Calculated properties

crystal, space group, functional, result
MoPt, Pmma, vdW-DF2, volume 17 Å^3/atom
CuCrO2, R-3m, "PBEsol, harmonic, on the crystal relaxed again in that", frequency of the highest optical mode at Γ with LO–TO splitting 727 cm^-1